Computed values

Crystal; Case; Functional; Remark; Defect-induced shift of the same atom's O K-edge onset [eV]; O K-edge XAS centroid shift vs. the same atom in the defect-free structure [eV]
amorphous InGaZnO4 (cooled at 270 K/ps); "O atom (neighbours Ga at 1.89 Å (which has 4 O), Ga at 1.97 Å (4 O), In at 2.16 Å (4 O); 2.27 Å from the defect) at an O vacancy (charge +2; the missing O was bonded to 2 In and 1 Ga; nearest metals Ga at 2.1 Å, In at 2.4 Å, In at 2.8 Å, Ga at 3.5 Å and In at 3.8 Å)"; r2SCAN with half a core hole; "such values missed their lab check; a learned potential made the glass; includes a lasting rearrangement of the glass"; -0.09; 0.08
non-crystalline In–Ga–Zn oxide with [In]:[Ga]:[Zn] = 2:3:1; "O atom (of a hydroxyl; neighbours Ga at 1.91 Å (which has 5 O), In at 2.37 Å (6 O); H at 0.974 Å; 0.97 Å from the defect) at interstitial H (charge +1; as a hydroxyl; nearest metals Ga at 2.3 Å, Ga at 2.6 Å, In at 2.6 Å, In at 3.0 Å and Ga at 3.0 Å)"; LAK with a full core hole on r2SCAN geometries; "such values missed their lab check; a learned potential made the glass"; 1.84; 0.76
non-crystalline In–Ga–Zn oxide with [In]:[Ga]:[Zn] = 1:2:1; "O atom (neighbours Ga at 1.82 Å (which has 4 O), Ga at 1.85 Å (4 O), In at 2.30 Å (4 O); 3.62 Å from the defect) at an O vacancy (charge 0; the missing O was bonded to 1 In and 3 Ga; nearest metals Ga at 1.4 Å, In at 2.0 Å, Ga at 2.3 Å, Ga at 2.6 Å and Ga at 3.5 Å)"; r2SCAN with a full core hole; "such values missed their lab check; a learned potential made the glass"; -0.41; -0.08
non-crystalline In-Ga oxide of metal composition In:Ga = 1:5; "O atom (of a hydroxyl; neighbours Ga at 1.96 Å (which has 5 O), In at 2.15 Å (6 O); H at 0.995 Å; 1.0 Å from the defect) at interstitial H (charge +1; as a hydroxyl; nearest metals Ga at 2.4 Å, Ga at 2.5 Å, In at 2.5 Å, Ga at 2.8 Å and Ga at 2.9 Å)"; LAK with a full core hole on r2SCAN geometries; "such values missed their lab check; a learned potential made the glass"; 1.88; 0.95
non-crystalline In-Zn oxide of metal composition In:Zn = 5:1; "O atom (neighbours In at 2.12 Å (which has 5 O), In at 2.19 Å (4 O), In at 2.33 Å (5 O), Zn at 2.37 Å (4 O); 2.43 Å from the defect) at an O vacancy (charge +2; the missing O was bonded to 3 In; nearest metals In at 2.3 Å, In at 2.5 Å, In at 2.8 Å, In at 3.2 Å and In at 3.2 Å)"; r2SCAN with half a core hole; "such values missed their lab check; a learned potential made the glass"; 0.15; -0.48
non-crystalline In–Ga–Zn oxide with [In]:[Ga]:[Zn] = 2:1:3; "O atom (of a hydroxyl; neighbours Zn at 1.97 Å (which has 4 O), Zn at 1.97 Å (4 O), Zn at 2.10 Å (4 O); H at 0.986 Å; 0.99 Å from the defect) at interstitial H (charge +1; as a hydroxyl; nearest metals Zn at 2.4 Å, Zn at 2.5 Å, Zn at 2.6 Å, Ga at 2.9 Å and Zn at 3.2 Å)"; r2SCAN with a full core hole; "such values missed their lab check; a learned potential made the glass; includes a lasting rearrangement of the glass"; 2.14; 0.77
amorphous Ga-Zn oxide (Ga:Zn = 1:1); "O atom (neighbours Ga at 1.89 Å (which has 5 O), Ga at 1.91 Å (5 O), Zn at 2.09 Å (4 O), Zn at 2.32 Å (5 O); 3.71 Å from the defect) at an O vacancy (charge +2; the missing O was bonded to 1 Ga and 3 Zn; nearest metals Ga at 2.1 Å, Zn at 2.7 Å, Zn at 2.8 Å, Zn at 2.9 Å and Ga at 3.2 Å)"; LAK with a full core hole on r2SCAN geometries; "such values missed their lab check; a learned potential made the glass; includes a lasting rearrangement of the glass"; 0.03; -0.13